When BaNiF4 [Cmc21] is calculated with r²SCAN+U, the a-axis electron effective mass is 6.5 m_0 and the electron effective mass along the c axis is 15 m_0.

We ran r²SCAN on orthorhombic K$_2$Cu$_2$(SO$_4$)$_3$ [P2$_1$2$_1$2$_1$] and found that its a-axis electron effective mass is 12 m_0.

We ran r²SCAN+rVV10 on C4H2O3 [P212121] and found that its a-axis electron effective mass is 4.5 m_0, its effective mass of electrons along the crystallographic b axis is 5.2 m_0 and its electron effective mass along the c axis is 16 m_0.

We ran r²SCAN+rVV10 on triclinic C$_{13}$H$_{10}$Cl$_2$N$_2$PtS [P$\bar{1}$] and found that its m$_e$* at 10° from [10$\bar{1}$] is 14 m_0.

When CaPb2PuO6 [P21/c] is calculated with r²SCAN, the electron effective mass m$_e$* at 4° from a is 5.1 m_0, the effective electron mass at 4° to the ab-plane normal is 15 m_0 and the effective mass of electrons along the crystallographic b axis is 29 m_0.

We ran r²SCAN on rhombohedral MgAl$_2$O$_4$ (magnesium aluminate) [R3m] and found that its m$_e$* (∥ ab) is 0.42 m_0 and its electron effective mass along the c axis is 0.81 m_0.

We ran r²SCAN on tetragonal SrTa$_2$O$_6$ (strontium metatantalate) [P4/mmm] and found that its m$_e$* (∥ ab) is 0.30 m_0 and its electron effective mass along the c axis is 22 m_0.

We ran r²SCAN+rVV10 on triclinic C$_{15}$H$_{21}$NO$_2$ [P$\bar{1}$] and found that its m$_e$* at 9° from [1$\bar{1}$0] is 5.6 m_0, its m$_e$* at 22° from [10$\bar{1}$] is 9.6 m_0 and its m$_e$* at 11° from [111] is 22 m_0.

We ran r²SCAN+rVV10 on triclinic C$_{18}$H$_{12}$BrN$_5$O [P$\bar{1}$] and found that its electron effective mass m$_e$* (8° off the b-axis) is 6.3 m_0, its effective electron mass at 2° to the ab-plane normal is 12 m_0 and its effective electron mass at 9° to the a* axis is 21 m_0.

When monoclinic Cs$_2$PuO$_2$F$_4$ [C2/m] is calculated with r²SCAN, the effective mass of electrons along the crystallographic b axis is 36 m_0.

When triclinic SrCaYBiO$_6$ [P$\bar{1}$] is calculated with r²SCAN, the m$_e$* at 2° from [011] is 0.66 m_0, the m$_e$* at 22° from [11$\bar{1}$] is 0.67 m_0 and the electron effective mass m$_e$* at 16° from a is 0.89 m_0.

When monoclinic Cd$_5$(BO$_3$)$_3$Cl [Cm] is calculated with r²SCAN, the effective electron mass at 14° to the a* axis is 0.35 m_0, the effective mass of electrons along the crystallographic b axis is 0.38 m_0 and the m$_e$* at 14° from c is 0.41 m_0.

When trigonal BaMnV$_2$O$_8$ [P$\bar{3}$] is calculated with r²SCAN+U, the m$_e$* (∥ ab) is 9.2 m_0.

We ran r²SCAN+rVV10 on triclinic K$_2$AgSbCl$_6$ [P$\bar{1}$] and found that its m$_e$* at 16° from [101] is 0.44 m_0, its effective electron mass at 20° to the b* axis is 0.60 m_0 and its m$_e$* at 15° from [10$\bar{1}$] is 0.65 m_0.

When trigonal KInZrCl$_6$ [P$\bar{3}$1c] is calculated with r²SCAN+rVV10, the m$_e$* (∥ ab) is 2.2 m_0 and the electron effective mass along the c axis is 1.4 m_0.

We ran r²SCAN+U on Tl2CdCoF6 [P2/m] and found that its electron effective mass m$_e$* at 2° from a is 0.81 m_0 and its electron mass transverse to that direction is 0.52 m_0.

We ran r²SCAN on SmEuCuS3 [Pnma] and found that its effective mass of electrons along the crystallographic b axis is 0.52 m_0, its a-axis electron effective mass is 1.5 m_0 and its electron effective mass along the c axis is 1.6 m_0.

When monoclinic Li$_2$AuNpO$_6$ [C2/m] is calculated with r²SCAN, the electron effective mass along the c axis is 2.8 m_0 and the effective mass of electrons along the crystallographic b axis is 2.9 m_0.

We ran r²SCAN+U+rVV10 on monoclinic C$_3$H$_4$FeO$_5$ [Pc] and found that its electron effective mass along the c axis is 8.8 m_0 and its effective mass of electrons along the crystallographic b axis is 10 m_0.

We ran r²SCAN+rVV10 on orthorhombic K$_2$Te$_3$ (potassium tritelluride) [Pnma] and found that its a-axis electron effective mass is 0.13 m_0, its electron effective mass along the c axis is 0.33 m_0 and its effective mass of electrons along the crystallographic b axis is 13 m_0.

We ran r²SCAN on monoclinic NaAg$_5$Cl$_6$ [C2/m] and found that its m$_e$* at 2° from [101] is 0.31 m_0, its effective electron mass m*$_e$ (∥ [10$\bar{1}$]) is 0.32 m_0 and its effective mass of electrons along the crystallographic b axis is 0.32 m_0.

When rhombohedral LiGdSeS [R3m] is calculated with r²SCAN, the m$_e$* (∥ ab) is 0.57 m_0 and the electron effective mass along the c axis is 0.60 m_0.

When tetragonal Ba$_4$Sb$_2$O [I4mm] is calculated with r²SCAN+rVV10, the m$_e$* (∥ ab) is 0.19 m_0 and the electron effective mass along the c axis is 0.87 m_0.

We ran r²SCAN+rVV10 on La4AuO4I3 [Amm2] and found that its a-axis electron effective mass is 0.53 m_0, its effective mass of electrons along the crystallographic b axis is 1.3 m_0 and its electron effective mass along the c axis is 1.3 m_0.

When monoclinic Na$_2$CePmS$_4$ [P2/m] is calculated with r²SCAN, the effective mass of electrons along the crystallographic b axis is 0.85 m_0, the effective electron mass at 3° to the a* axis is 0.86 m_0 and the m$_e$* at 3° from c is 0.88 m_0.

We ran r²SCAN+rVV10 on Rb2K3NaCl6 [C2/m] and found that its effective electron mass at 13° to the ab-plane normal is 0.44 m_0 and its electron mass transverse to that direction is 0.45 m_0.

We ran r²SCAN+rVV10 on monoclinic TlCd$_3$Cl$_7$ [C2/m] and found that its effective mass of electrons along the crystallographic b axis is 0.45 m_0, its effective electron mass at 4° to the ab-plane normal is 0.68 m_0 and its electron effective mass m$_e$* at 4° from a is 1.0 m_0.

When trigonal ordered CaI$_{1.5}$Br$_{0.5}$ [P$\bar{3}$m1] is calculated with r²SCAN+rVV10, the m$_e$* (∥ ab) is 0.69 m_0 and the electron effective mass along the c axis is 3.4 m_0.

When monoclinic Rb$_3$Ce$_2$AcTe$_6$ [C2/m] is calculated with r²SCAN+rVV10, the a-axis electron effective mass is 21 m_0 and the effective mass of electrons along the crystallographic b axis is 22 m_0.

We ran r²SCAN+U+rVV10 on trigonal TlSnVCl$_6$ [P312] and found that its m$_e$* (∥ ab) is 3.4 m_0 and its electron effective mass along the c axis is 5.2 m_0.

We ran r²SCAN on orthorhombic K$_2$Ir(NH$_3$)Cl$_5$ [Pnma] and found that its effective mass of electrons along the crystallographic b axis is 0.71 m_0, its a-axis electron effective mass is 1.4 m_0 and its electron effective mass along the c axis is 1.4 m_0.

When rhombohedral Bi$_2$GeS$_4$ [R$\bar{3}$m] is calculated with r²SCAN+rVV10, the m$_e$* (∥ ab) is 0.18 m_0 and the electron effective mass along the c axis is 9.3 m_0.